Calculated properties

We ran r²SCAN+rVV10 shifted to the HSE06 gap on ordered SnTe0.2Se0.8 [I4, no. 79] and found that its refractive index in the long-wavelength limit is 5.80, its high-frequency relative permittivity is 33.7, its real part of the complex refractive index at 589 nm is 5.04, its Δn(λ → ∞) is 0.638, its 589 nm birefringence is 1.005 and its direct absorption edge (α = 1 μm⁻¹) is 0.57 eV.
When C14H10Br2CoN2S2 [P2/c, no. 13] is calculated with r²SCAN+rVV10 shifted to the HSE06 gap, the refractive index in the long-wavelength limit is 1.84, the high-frequency relative permittivity is 3.37, the real part of the complex refractive index at 589 nm is 1.88, the Δn(λ → ∞) is 0.258, the 589 nm birefringence is 0.279 and the νd is 28.
We ran r²SCAN+rVV10 shifted to the HSE06 gap on Ag2GaAsSe4 [I-4] and found that its refractive index in the long-wavelength limit is 3.10, its high-frequency relative permittivity is 9.59, its real part of the complex refractive index at 589 nm is 3.95, its Δn(λ → ∞) is 0.031, its 589 nm birefringence is 0.031 and its direct absorption edge (α = 1 μm⁻¹) is 1.76 eV.
We ran r²SCAN+rVV10 shifted to the HSE06 gap on K4CaBr6 [R-3c, no. 167] and found that its refractive index in the long-wavelength limit is 1.68, its high-frequency relative permittivity is 2.81, its real part of the complex refractive index at 589 nm is 1.70, its Δn(λ → ∞) is 0.003, its 589 nm birefringence is 0.003 and its νd is 36.